Simulation summary

RbMnSe2 (I-4m2) by r2SCAN+rVV10 -> interband ε2 (3 eV) 2.2, interband ε2 (5 eV) 2.6
Sr₂Pd₃Sn₄ (Fmmm) by r²SCAN -> resistivity times mean free path along worst axis 22.0 ×10⁻¹⁶ Ω m²
Y₃SbTe₂ (P3̄m1) by r2SCAN+rVV10 -> width of hyperbolic range 0.00 eV, mean interband ε2 from 800 to 2500 nm 1.2
Ba4SnF10 (I4/m) by HSE06 -> calculated band gap 6.00 eV
Rb₃Li₂AgF₉ (P3̄m1) by r²SCAN -> nearest neighbours (Li–F) 1.84 Å, nearest neighbours (Ag–F) 1.99 Å, nearest neighbours (Rb–F) 2.89 Å
TlSrF₅ (C2/c) by r²SCAN -> distance to the next valence band 0.05 eV
magnesium triflate (MgC₂S₂O₆F₆) (R3̄) by r2SCAN+rVV10 -> gap slope with pressure 102 meV/GPa, calculated gap slope with log volume -1.72 eV, calculated least direct gap slope with log volume -2.73 eV, hydrostatic bulk modulus 16.8 GPa
La₂Mg₅Zn₁₂ (R3̄m) by r²SCAN -> absorption of a small sphere in water (400 to 700 nm) 12 μm²/μm³, absorption of a small sphere in water (700 to 1350 nm) 3.2 μm²/μm³
InTiSe₂ (R3̄m) by r²SCAN -> states at the Fermi level 0.56 per eV per atom
Th₂Zn (I4/mcm) by r²SCAN -> width of hyperbolic range 0.00 eV, mean interband ε2 from 800 to 2500 nm 77
Ni₃IrPt₄ (I4/mmm) by r²SCAN -> elastic constant (C11) 356 GPa, elastic constant (C12) 205 GPa, elastic constant (C13) 195 GPa, elastic constant (C33) 347 GPa, elastic constant (C44) 137 GPa, elastic constant (C66) 133 GPa
TaPt₆In (P4/mmm) by r²SCAN -> electrons per atom (filled shells, Ta 5d) 3.7, band centre from the Fermi level (filled shells, Ta 5d) -4.39 eV, electrons per atom (filled shells, Pt 5d) 9.0, band centre from the Fermi level (filled shells, Pt 5d) -3.82 eV, electrons per atom (filled shells, In 5s) 1.2, band centre from the Fermi level (filled shells, In 5s) -6.69 eV
Na₅GeAs₃ (P2₁/c) by r2SCAN shifted to the HSE06 gap -> refractive index at 589 nm (along b) 3.13, refractive index at 589 nm (at 55° from c) 3.25, refractive index at 589 nm (at 24° from a) 3.66
La8IrAg2 (C2/m) by r²SCAN -> nearest neighbours (La–Ir) 2.75 Å, nearest neighbours (La–Ag) 3.15 Å, nearest neighbours (La–La) 3.44 Å
plutonium monobismuthide (PuBi) (Fm3̄m) by r2SCAN+rVV10 (remark: metallic, and in good metals electrons carry most of the heat) -> electronic thermal conductivity by Wiedemann Franz at 300 K (PBEsol) 14 W/(m K), bulk over shear modulus 2.06, longitudinal sound speed 2.76 km/s, transverse sound speed 1.50 km/s, mean sound speed 1.67 km/s, Debye temperature 154 K, minimum lattice thermal conductivity 0.31 W/(m K)
NbCrAlC (P63mc) by r²SCAN -> nearest neighbours (Cr–C) 2.00 Å, nearest neighbours (Nb–C) 2.19 Å, nearest neighbours (Cr–Al) 2.76 Å